Calculated properties

Li2MnN2 (P-3m1), +1.5% uniaxial strain along [1-100] | LAK | atomic volume 8.5 Å3/atom
As6SSe4Te4, 2D sheet | r²SCAN (remark: doubtful) | IP 5.41 eV
TiGeSi4N8 (I-4, tetragonal) | GFN1-xTB (tight binding) | me* 4.06 m_0
VPt7Si5Ge3 (Pm, monoclinic) | PET-OMat-S (machine-learned potential) | lowest zone-center optical phonon frequency (negative if imaginary) 38.72 cm^-1